DFT results

r2SCAN+U gives Ba3Mn2O8 (R-3m) a manganese electric field gradient (V$_{zz}$) of 0.67 ×10²¹ V/m², an EFG asymmetry parameter η at the Mn site of 0.00, a Mn NQCC (absolute value) of 5.36 MHz and a max. NQR freq. (Mn) of 1.61 MHz.
r2SCAN+rVV10 predicts that orthorhombic Bi$_{2}$MgRb$_{2}$Zn (Ibam) has a rubidium electric field gradient (V$_{zz}$) of 1.14 ×10²¹ V/m², an EFG asymmetry parameter η at the Rb site of 0.56, a Rb NQCC (absolute value) of 3.69 MHz, a max. NQR freq. (Rb) of 1.94 MHz, a magnesium electric field gradient (V$_{zz}$) of -0.32 ×10²¹ V/m² and an EFG asymmetry parameter η at the Mg site of 0.10.
r2SCAN+U predicts that Tl2CuCdF6 (I4/mmm) has a thallium electric field gradient (V$_{zz}$) of 2.45 ×10²¹ V/m², an EFG asymmetry parameter η at the Tl site of 0.00, a copper electric field gradient (V$_{zz}$) of -24.8 ×10²¹ V/m², an EFG asymmetry parameter η at the Cu site of 0.00, a Cu NQCC (absolute value) of 132 MHz and a max. NQR freq. (Cu) of 66.0 MHz.
r²SCAN gives orthorhombic Cl$_{7}$Na$_{5}$Sr (Cmcm) a strontium electric field gradient (V$_{zz}$) of 4.16 ×10²¹ V/m², an EFG asymmetry parameter η at the Sr site of 0.87, a Sr NQCC (absolute value) of 30.6 MHz and a max. NQR freq. (Sr) of 4.78 MHz.
r²SCAN predicts that BaMgIn2Ga2 (P-3m1) has a gallium electric field gradient (V$_{zz}$) of 2.57 ×10²¹ V/m², an EFG asymmetry parameter η at the Ga site of 0.00, a Ga NQCC (absolute value) of 10.6 MHz and a max. NQR freq. (Ga) of 5.32 MHz.
r²SCAN predicts that rhombohedral Na$_{3}$O$_{3}$PSe (R3c) has a sodium electric field gradient (V$_{zz}$) of -0.86 ×10²¹ V/m², an EFG asymmetry parameter η at the Na site of 0.43, a Na NQCC (absolute value) of 2.16 MHz, a max. NQR freq. (Na) of 1.11 MHz, a phosphorus electric field gradient (V$_{zz}$) of 3.55 ×10²¹ V/m² and an EFG asymmetry parameter η at the P site of 0.00.
r2SCAN+U predicts that monoclinic F$_{5}$SbV (C2/c) has a vanadium electric field gradient (V$_{zz}$) of 4.82 ×10²¹ V/m², an EFG asymmetry parameter η at the V site of 0.76, a V NQCC (absolute value) of 6.06 MHz, a max. NQR freq. (V) of 1.22 MHz, an antimony electric field gradient (V$_{zz}$) of -23.1 ×10²¹ V/m² and an EFG asymmetry parameter η at the Sb site of 0.74.
r²SCAN gives orthorhombic AgCuLa$_{2}$ (Pmc2$_{1}$) a copper electric field gradient (V$_{zz}$) of -4.44 ×10²¹ V/m², an EFG asymmetry parameter η at the Cu site of 0.28, a Cu NQCC (absolute value) of 23.6 MHz, a max. NQR freq. (Cu) of 12.0 MHz, a silver electric field gradient (V$_{zz}$) of -10.9 ×10²¹ V/m² and an EFG asymmetry parameter η at the Ag site of 0.25.